When the Si-Ta pair ($\mathrm{Si_{Hf}}$–$\mathrm{Ta_{Hf}}$) in o-HfO$_{2}$ (Pca2$_{1}$) (charge -2, spin 1/2, about C1 symmetry, nucleus: Hf with 7 O at 2.05 to 2.30 Å, 3.47 Å from the atom with the most spin) is calculated with HSE (remark: hardly checked against measurements for such a metal; the electron may be partly the host's own; the isotropic part lacks core polarization), the principal ¹⁷⁷Hf hyperfine value (smallest in size) is 11.0 MHz, the principal ¹⁷⁷Hf hyperfine value (middle in size) is 11.6 MHz and the principal ¹⁷⁷Hf hyperfine value (largest in size) is 12.1 MHz.
When Si on Hf's site next to interstitial O in HfZrO4 (Pc) (polar orthorhombic phase, Hf and Zr in alternate (001) planes, charge +1, spin 1/2, about C1 symmetry, nucleus: Hf with 7 O at 2.02 to 2.28 Å, 3.1 Å from the atom with the most spin) is calculated with HSE (remark: this charge is never the stable one; the isotropic part lacks core polarization), the principal ¹⁷⁷Hf hyperfine value (smallest in size) is 8.73 MHz, the principal ¹⁷⁷Hf hyperfine value (middle in size) is 8.88 MHz and the principal ¹⁷⁷Hf hyperfine value (largest in size) is 22.4 MHz.